Simulation summary

According to DFT (PBE), rock-salt manganese monosulfide (+2.4% (001) biaxial strain, out-of-plane dimension fixed) (remark: not the ground state) has a magnetization M of 2.3 μ_B/atom.
At the DFT (LDA) level, cubic Ag2CoAl [Fm-3m, no. 225] shows a magnetization M of 0.1 μ_B/atom.
According to DFT (LDA), monoclinic VPtSe4 [P2/m, no. 10] has a magnetization M of 0.2 μ_B/atom.
According to hybrid DFT (HSE06), a 2D sheet of cupric chloride (+3% in-plane uniaxial strain perpendicular to the shortest lattice vector, other dimensions fixed) (remark: doubtful) has a magnetization M of 0.3 μ_B/atom.
According to TPSS, TiZn2 [P63/mmc] has a magnetization M of 0.4 μ_B/atom.
According to DFT (r2SCAN), monoclinic LiPbV2F9 [C2/c, no. 15] has a magnetization M of 0.0 μ_B/atom.
According to PBE+U, Eu5Mn2C6 [R-3m] has a magnetization M of 2.3 μ_B/atom.
According to DFT (LDA), tetragonal MnAu2 [I4/mmm, no. 139] has a magnetization M of 1.3 μ_B/atom. When it is measured, the saturation moment per atom is 1.16 μB (tetragonal, in a saturating field, field-induced ferromagnetic state, extrapolated to infinite field and 0 K, magnetization).